Computed values

We ran PBEsol on B1 zinc(II) selenide ((001) biaxial strain, ε = +1%) and found that its electronic density of states near the Fermi level (within about 0.2 eV) is 0.354 states/eV per atom, its average Fermi velocity is 4.833 10⁵ m/s, its strain energy is 1.636 meV/atom and its average of the two in-plane principal stresses (tension taken as positive) is 1.415 GPa.
We ran HSE06 on LuTiSi (P4/nmm, #129) and found that its electronic density of states near the Fermi level (within about 0.2 eV) is 0.650 states/eV per atom.
When MoCu (P4/mmm, #123) (in the unit cell of MoIr) is calculated with r2SCAN, the electronic density of states near the Fermi level (within about 0.2 eV) is 0.825 states/eV per atom and the average Fermi velocity is 4.833 10⁵ m/s.
We ran PBEsol+SOC on HfWCu4 (F-43m) and found that its electronic density of states near the Fermi level (within about 0.2 eV) is 1.365 states/eV per atom and its maximum local spin moment is 0.001 Bohr magnetons.